Calculations on *CO2 → *CO + *O on Mo(110) predosed with carbon to 5.3 atoms nm⁻² (slab area 1.12 × 10⁻¹⁴ cm² per cell) with RPBE//rev-vdW-DF2 (remark: the layer has a lower arrangement that the search missed; the surface itself rearranges; any barrier to entering the layer is left out) yield an ETS relative to the gas-phase reactant of -0.87 eV. Calculations on the reaction NH3* → NH2* + H* on Ru(0001) precovered with 1.3 dmbd per nm² (1.59 nm² cell, dmbd: 2,3-dimethylbutadiene) with RPBE//rev-vdW-DF2 (remark: any barrier to entering the layer is left out) yield an ETS relative to the gas-phase reactant of 0.84 eV.